DFT results

| Formula | Space group | Functional | Energy of mixing ΔE_mix (reference states: Ga3AlN4 and In3AlN4, both in space group Cm) [meV atom⁻¹] |
|---|---|---|---|
| In2GaAlN4 | Cm | DFT (PBE) | 23.70 |